First-principles data

CHGNet 0.3.0 (machine-learned potential) gives Re2MoO9 (space group Cmmm) a minimum optical phonon frequency ω_min at the Γ point (imaginary modes negative) of -49.65 cm⁻¹.

optB88-vdW predicts that a 2D form of ordered Hf0.5Zr0.5Se2 (under an in-plane biaxial strain of +3%) has a minimum optical phonon frequency ω_min at the Γ point (imaginary modes negative) of 54.14 cm⁻¹.

PBEsol gives SnSi3 (space group Fmm2) a minimum optical phonon frequency ω_min at the Γ point (imaginary modes negative) of 86.48 cm⁻¹.

EAM (force field) gives CuAl (space group P-6m2) (-2.25% uniaxial strain along [0001], other dimensions held) a minimum optical phonon frequency ω_min at the Γ point (imaginary modes negative) of 160.1 cm⁻¹.

PBEsol predicts that PtInAl (space group F-43m) ((001)-plane biaxial strain: +2.4%) has a minimum optical phonon frequency ω_min at the Γ point (imaginary modes negative) of 153.4 cm⁻¹.

PET-OMat-S (machine-learned potential) predicts that CsZrCl3 (space group P63/mmc) has a minimum optical phonon frequency ω_min at the Γ point (imaginary modes negative) of -33.20 cm⁻¹.

PBEsol gives Ge3N4 (space group I-43d) a minimum optical phonon frequency ω_min at the Γ point (imaginary modes negative) of 138.8 cm⁻¹.

LDA gives antiperovskite Ca3SnO (+2.25% [001] uniaxial strain, lateral dimensions fixed) a minimum optical phonon frequency ω_min at the Γ point (imaginary modes negative) of 112.9 cm⁻¹.

PET-OMat-S (machine-learned potential) predicts that ordered Sn0.25Ge0.75 (space group P-3m1) ((0001)-plane biaxial strain: +1.6%) has a minimum optical phonon frequency ω_min at the Γ point (imaginary modes negative) of 29.56 cm⁻¹.

LDA gives a 2D form of MoS2 (uniaxial Δa/a_0 = +1%, with a the shortest lattice vector) a minimum optical phonon frequency ω_min at the Γ point (imaginary modes negative) of 288.2 cm⁻¹.

PET-MAD-S 1.6 (machine-learned potential) gives Li2MgSn (space group P63/mmc) a minimum optical phonon frequency ω_min at the Γ point (imaginary modes negative) of 22.62 cm⁻¹.

SevenNet-0 (machine-learned potential) gives WMnFe4 (space group P63mc) a minimum optical phonon frequency ω_min at the Γ point (imaginary modes negative) of 72.90 cm⁻¹.

rev-vdW-DF2 gives ordered CdSe0.5Te0.5 (space group P-4m2) a minimum optical phonon frequency ω_min at the Γ point (imaginary modes negative) of 39.73 cm⁻¹.

PBE+D3(BJ) gives ordered Ga0.5Al0.5P (space group P3m1) (ε_[11-20] = -3%, uniaxial) a minimum optical phonon frequency ω_min at the Γ point (imaginary modes negative) of 85.56 cm⁻¹, a mean electronic dielectric constant ε_∞ of 9.189 and a static refractive index n(0) averaged over directions of 3.031.

PET-MAD-S 1.6 (machine-learned potential) gives AgCuAl2 (space group P-6m2) (-1.5% biaxial strain in the (0001) plane) a minimum optical phonon frequency ω_min at the Γ point (imaginary modes negative) of 64.95 cm⁻¹.

revPBE gives AgPdAl2 (space group Fm-3m) (using the LiPdAl2 cell parameters) a minimum optical phonon frequency ω_min at the Γ point (imaginary modes negative) of 128.5 cm⁻¹.

PBEsol gives fluorite-type CoSi2 (space group Fm-3m) a minimum optical phonon frequency ω_min at the Γ point (imaginary modes negative) of 341.7 cm⁻¹.

PET-OMAD-S (machine-learned potential) gives Sn3Pb3Si2 (space group P3m1) a minimum optical phonon frequency ω_min at the Γ point (imaginary modes negative) of 15.85 cm⁻¹.

PET-OMat-S (machine-learned potential) gives AuZn4Al5 (space group Cm) a minimum optical phonon frequency ω_min at the Γ point (imaginary modes negative) of 50.48 cm⁻¹.

PET-OMat-S+D3(BJ) (machine-learned potential) gives Al5PAs4 (space group Cm) a minimum optical phonon frequency ω_min at the Γ point (imaginary modes negative) of 79.35 cm⁻¹.

PET-OMAD-S (machine-learned potential) gives AuGaNCl (space group R3m) a minimum optical phonon frequency ω_min at the Γ point (imaginary modes negative) of -83.76 cm⁻¹.

PET-OMAD-S (machine-learned potential) predicts that ordered Sn0.125Si0.875C (space group R3m) has a minimum optical phonon frequency ω_min at the Γ point (imaginary modes negative) of 72.75 cm⁻¹.

SevenNet-l3i5 (machine-learned potential) predicts that Hf4GeAlC2 (space group P-6m2) has a minimum optical phonon frequency ω_min at the Γ point (imaginary modes negative) of 45.19 cm⁻¹.

PET-OMAD-S (machine-learned potential) predicts that Cd5HgS5Se (space group P3m1) has a minimum optical phonon frequency ω_min at the Γ point (imaginary modes negative) of 19.94 cm⁻¹.

PBE predicts that ordered Zn0.5Hg0.5Te (space group R3m) ((0001)-plane biaxial strain: -1%) has a minimum optical phonon frequency ω_min at the Γ point (imaginary modes negative) of 27.63 cm⁻¹.

PET-OMAD-S (machine-learned potential) predicts that a 2D form of SnS2 has a minimum optical phonon frequency ω_min at the Γ point (imaginary modes negative) of 192.2 cm⁻¹.

PBEsol predicts that SrMg2CO (space group P3m1) (-2.4% biaxial strain parallel to (10-10), zero out-of-plane strain) has a minimum optical phonon frequency ω_min at the Γ point (imaginary modes negative) of 136.4 cm⁻¹.

EAM (force field) gives Ni2AgCu (space group Fm-3m) a minimum optical phonon frequency ω_min at the Γ point (imaginary modes negative) of 163.1 cm⁻¹.

PET-OMat-S (machine-learned potential) predicts that ordered Ru3Ge0.5Sn0.5 (space group R-3m) has a minimum optical phonon frequency ω_min at the Γ point (imaginary modes negative) of 71.09 cm⁻¹.

PBEsol+D3(BJ) predicts that Na2LiF3 (space group P-3m1) (+2% biaxial strain parallel to (0001), zero out-of-plane strain) has a minimum optical phonon frequency ω_min at the Γ point (imaginary modes negative) of 149.0 cm⁻¹.

PET-OMat-S (machine-learned potential) gives TiCuW2 (space group R3m) a minimum optical phonon frequency ω_min at the Γ point (imaginary modes negative) of -62.73 cm⁻¹.

PBE gives CLYC (Cs2LiYCl6) a minimum optical phonon frequency ω_min at the Γ point (imaginary modes negative) of 43.89 cm⁻¹.